Computed values

[PBE+U] F7 Mn1 Na2 Sc1 (Ima2): lattice parameter a = 10.93 Å, b-axis length = 7.782 Å, cell parameter along the c axis = 7.615 Å
[DFT-PBE] Ge2CO6 (C222), at 7.5 GPa: distance from carbon to the furthest atom in its first coordination sphere = 1.377 Å, ΔV/V = -6.295 %
[DFT-PBEsol] Heusler Co2MnSi (Fm-3m), on the lattice of Co2MnGa: elastic tensor component C12 = 156.2 GPa, elastic tensor component C44 = 138.1 GPa, maximum atom-resolved spin moment = 2.975 μ_B, VRH Poisson's ratio = 0.279, polycrystalline longitudinal elastic wave velocity v_l = 6.789 km/s, transverse acoustic velocity v_T in polycrystalline form = 3.760 km/s [expt.: unstrained Co2MnSi (Heusler, Fm-3m): ordered moment = 3.57 μB (for Mn)]
[PET-MAD-S 1.6 (machine-learned potential)] ScAlGa6O12 (P1), -0.75% biaxial strain in the (001) plane: total energy per atom referenced to zero strain = 1.157 meV/atom, ⟨σ_∥⟩ (tension positive) = -2.241 GPa